LaYRhCu (space group F-43m), (110) surface, 9.9 Å film; DFT-r2SCAN (remark: doubtful); near-Fermi-level density of states (DOS, window half-width ≈ 0.2 eV): 0.834 states/eV per atom
filled skutterudite Os₄BaSb₁₂, neutral Xe in an interstitial position, 34-atom cell; DFT-PBEsol (remark: doubtful: the cell, or its vacuum, may be too small for this result); near-Fermi-level density of states (DOS, window half-width ≈ 0.4 eV): 0.328 states/eV per atom
MgTi2C (space group R-3m), Si substituting for C, 1 in 7; DFT-PBEsol; near-Fermi-level density of states (DOS, window half-width ≈ 0.4 eV): 0.629 states/eV per atom
orthorhombic Ga₅NAs₄(100) surface (space group Imm2, no. 44), 7.7 Å film; DFT-r2SCAN; electron affinity: 3.85 eV
orthorhombic Pd₄InSb₃(010) surface (space group Imm2, no. 44), 11.2 Å film; DFT-HSE06; work function φ: 5.06 eV
tetragonal FeCrTl₂F₆ (space group I4/mmm, no. 139); DFT-PBEsol; largest local magnetic moment (spin contribution): 3.276 μ_B
tetragonal IrLaSiN (space group P4/nmm, no. 129), Ga on the Si site, 1 in 8; DFT-r2SCAN; near-Fermi-level density of states (DOS, window half-width ≈ 0.4 eV): 0.319 states/eV per atom
Ca3Sn5 (space group Cmcm); DFT (LDA); near-Fermi-level density of states (DOS, window half-width ≈ 0.4 eV): 0.404 states/eV per atom